compound & case & functional & remark & result \\
\hline
hydrogen-occupied oxygen vacancy (one H) in a-In-Ga-Zn-O, metal atomic ratio In:Ga:Zn = 2:3:1 & q = -1, d(H–In) = 1.75 Å, d(H–Ga) = 1.86 Å, d_min(H···O) = 2.34 Å & r2SCAN meta-GGA & a learned potential made the glass; this method's wavenumbers just missed their lab check & highest harmonic wavenumber of H 1754 cm-1; Bader charge of H -0.41 e \\
amorphous In2O3 & O atom (bonded to 4 In at 2.20 to 2.30 Å), defect-free, quenched sample 3 & r2SCAN meta-GGA & such values missed their lab check; a learned potential made the glass & quadrupole coupling C_Q of ¹⁷O 3.47 MHz; field-gradient asymmetry η 0.31 \\
aqueous half-reaction [Ge(OH)4] + 2 H⁺ + 2 e⁻ ⇌ [Ge(OH)2(H2O)] + H2O & - & ωB97M-V/SMD//B3LYP-D4 with 12 explicit outer waters & the method's mean absolute error on like measurements is 0.19 V & standard reduction potential vs SHE -0.30 V \\
aqueous-phase scission of the Si-C linkage by F⁻ in the SiF3-CH3 cluster representing a low-κ organosilicate dielectric & no further explicit waters, etchant at 1 mol/L, associative path & LC-ωPBE-D3(BJ)/SMD//B3LYP-D4 & this method missed its lab check; no saddle was found, so a constrained structure stands in for it; in ωB97M-V/SMD it lies below a neighboring minimum, so is no barrier from that side; with so few waters the separated reactants lie too high, so the etchant seems too reactive & Gibbs energy of the first transition state relative to the separated reactants (Si-F forms, 25 °C) 19.3 kJ/mol \\
InGaZnO4 (amorphous, low density, 4.75 g/cm³) & O atom (bonded to 1 In and 2 Ga; 3.74 Å from the defect) at interstitial H (charge -1; as H on metal; nearest metals Zn at 1.7 Å, In at 2.1 Å, Zn at 2.9 Å, In at 2.9 Å and Ga at 3.3 Å) & r2SCAN meta-GGA & such values missed their lab check; a learned potential made the glass; usually not the lowest form at this charge & quadrupole coupling C_Q of ¹⁷O 5.41 MHz; field-gradient asymmetry η 0.46 \\
α-cristobalite SiO2(101) with 4.9 single silanols per nm² & band of the Si-O stretch of OH bonded to Si (mixed with the bend of OH bonded to Si; one mode per cell) at the reacting site after the step Hf-O-H* + SiH3(NiPr2) → Hf-O-SiH3* + HNiPr2 (earlier: HfCl4 binds at O-H and loses Cl as HCl, then H2O replaces the grafted group's Cl with OH, releasing HCl (three times)), 1.6 nm² cell & rev-vdW-DF2 & not checked against measurements; the product may have lower forms & infrared intensity (per cell, field normal to the surface) 19 km/mol \\
ZrO2 (Pca2₁) doped with Ti at 6.25% of the cation sublattice & ε = 0% (biaxial), (111) film, Zr30Ti2O64 SQS supercell, uniform P reversal, spacer and polar layers trading places & DFT-LDA & the same calculation in r2SCAN+rVV10 missed its lab check; real films switch at far lower fields & intrinsic coercive field from the path's steepest slope (forward) 10.8 MV/cm; intrinsic coercive field from the path's steepest slope (backward) 10.5 MV/cm \\
adsorbate-free Rh (111) facet & surface Rh atom (bonded to 9 Rh, and to Ti of the adsorbate; level with the adsorbate-free surface's top heavy atom) beside intact adsorbed TiF4, surface coverage 1.01 nm⁻² & RPBE ΔSCF on r2SCAN+rVV10 geometries & its lab check passed, but had no case like this & core-level Rh 3d5/2 binding energy (from the Fermi level, calibrated to one measured line) 306.95 eV; core-level Rh 3d5/2 binding-energy shift (relative to the substrate's own line) -0.27 eV \\
non-crystalline Ta2O5 with 4.7 surface OH groups per square nanometer & bis(ethylcyclopentadienyl)ruthenium adsorbed on a full inhibitor layer of ethanol (bound by EtOH + OH* → C2H5O* + H2O; 4.7 per nm²), 1.27 nm² supercell & r2SCAN+rVV10 & one patch of a glass that a learned potential made; the slab has a lower form & shortest distance from the molecule's H to an inhibitor's H 2.27 Å; height of the precursor's Ru above the undisturbed layer's top heavy atom 2.0 Å; net Bader charge of the adsorbed molecule 0.01 e \\
removal of one chlorine atom from an isolated SiCl(NH2) molecule to leave Si(NH2) & - & r2SCAN-D4//ωB97X-D3(BJ) & not checked against measurements & bond dissociation energy at 0 K 4.47 eV \\
non-crystalline In–Ga–Zn oxide with [In]:[Ga]:[Zn] = 5:1:6 & Zn atom (neighbours O at 1.90, 1.91 and 1.95 Å; H at 1.69 Å; nearest metal Zn at 2.96 Å; 1.69 Å from the defect) at an O vacancy holding one H (charge +1; as H on metal; the missing O was bonded to 2 In and 2 Zn; nearest metals Zn at 1.9 Å, In at 2.0 Å, In at 2.2 Å, Zn at 2.4 Å and Zn at 3.0 Å) & r2SCAN meta-GGA & such values missed their lab check; a learned potential made the glass & quadrupole coupling C_Q of ⁶⁷Zn 17.1 MHz; field-gradient asymmetry η 0.62 \\
Ru(0001) slab with H adatoms in threefold fcc sites at full monolayer coverage & C atom (bonded to 2 H and 2 C; one of 2 alike) of intact adsorbed BuNH2, surface coverage 0.99 nm⁻² & r2SCAN ΔSCF on r2SCAN+rVV10 geometries & not checked against measurements; the hole is probably overscreened in this small cell & core-level C 1s binding-energy shift (relative to C bonded to 2 H and 2 C in gaseous BuNH2, 1.52 and 1.53 Å from its heavy neighbours, after adding the adsorbate-free surface's work function) -0.56 eV; final-state (screening) part of the C 1s shift (relative to C bonded to 2 H and 2 C in gaseous BuNH2, 1.52 and 1.53 Å from its heavy neighbours, after adding the adsorbate-free surface's work function) -1.70 eV \\
bare (110) face of tungsten & reaction HfCp(NMe2)3 → C11H22HfN3* + H* (by C-H scission; HfCp(NMe2)3 = (cyclopentadienyl)tris(dimethylamido)hafnium) at a full inhibitor layer of methanethiol (bound by MeSH → CH3S* + ½ H2; 8.1 per nm²), less one molecule per cell,, in-plane cell area 1.48 nm², pressure of the gas 10 Pa & transition-state theory on r2SCAN+rVV10 & not checked against measurements; a product has no bond to the surface, and might desorb; an unconfirmed saddle; the reference layer relaxed to a lower form; with estimated vibrations & log10 of the reverse rate constant in s⁻¹ (250 °C) 1.6 \\
hydroxylated monoclinic ZrO2(-111) with 4.5 bridging OH nm⁻² & reaction [C2H3O2]* + Hf(NMe2)4 → NMe2* + [C2H3O2]Hf(NMe2)3* (Hf(NMe2)4 = tetrakis(dimethylamido)hafnium) at a full inhibitor layer of acetic acid (bound by AcOH + OH* → C2H3O2* + H2O; 4.5 per nm²), less one molecule per cell,, in-plane cell area 1.33 nm², pressure of the gas 10 Pa & transition-state theory on ωB97M-V//r2SCAN+rVV10 & not checked against measurements; an unconfirmed saddle; in the adsorbed product the ligand only bridges to the surface; the product can fall back, so it assumes a further step that takes 1 s; with estimated vibrations & log10 of the net rate per site in s⁻¹, ignoring competing reactions (150 °C) -11.7; log10 of the net rate per site in s⁻¹, ignoring competing reactions (250 °C) -13.5; log10 of the net rate per site in s⁻¹, ignoring competing reactions (350 °C) -14.8 \\
clean TiN(100) surface & reaction Ru(EtCp)(dmpd) → Ru(dmpd)* + EtCp* (Ru(EtCp)(dmpd) = (2,4-dimethylpentadienyl)(ethylcyclopentadienyl)ruthenium) at a full inhibitor layer of trimethoxy(propyl)silane (bound by Si(nPr)(OMe)3 → SiC5H13O2* + CH3O*; 1.7 per nm²), 1.78 nm² supercell & r2SCAN+rVV10 & not checked against measurements; a product has no bond to the surface, and might desorb; a spectator ligand has slipped on or left its metal & reaction energy (from the separated reactants to the adsorbed products) 1.25 eV \\
reaction Rh(CH3CH(CH2)CH3)(PF3)2* → Rh(CH3C(CH2)CH3)(PF3)2* + H* on Al/Rh-terminated RhAl(110) & - & r2SCAN+rVV10//rev-vdW-DF2 & this method puts whole depositions too far uphill; a bond is so stretched that an adsorbate may be little more than its pieces & reaction energy (each species adsorbed separately) -0.43 eV \\